With r2SCAN meta-GGA, we obtain for orthorhombic MoO5Zn2 [Pna21] a magnetic moment of 0.0 μB/atom.

With r2SCAN meta-GGA, we obtain for TaNiB [Pnma] a ΔEf of -0.7 eV per atom.

With r2SCAN meta-GGA, we obtain for rhombohedral Co2Fe3 [R-3m] a magnetic moment of 2.4 μB/atom.

Calculations on YCrNbO7 [P-1] with r²SCAN+rVV10 yield a mass density of 4.03 g/cm^3, a ΔE vs. competing phases of 45 meV/atom and a cohesive energy of 6.25 eV per atom.

With r²SCAN+U, we obtain for rhombohedral CuNiO6Ru2 [R3] a highest magnetic moment on any atom of 1.57 μ_B, a μ_0M_s of 0.34 T, a spin polarization ratio at the Fermi energy (absolute value) of 100 % and a min(E_non-FM) − EFM of -36 meV per magnetic atom.

Calculations on monoclinic F6NbZn [P21/c] with r²SCAN+rVV10 yield a mass density of 5.06 g/cm^3, a ΔE vs. competing phases of 9 meV/atom and a cohesive energy of 4.75 eV per atom.

With r²SCAN+rVV10, we obtain for triclinic AuSbTe3 [P1] a ΔEf of -0.1 eV per atom.

Calculations on the (100) surface of ZnNi3O4 [Pm-3m] with r2SCAN meta-GGA yield a surface energy per unit area of 1.1 J m⁻².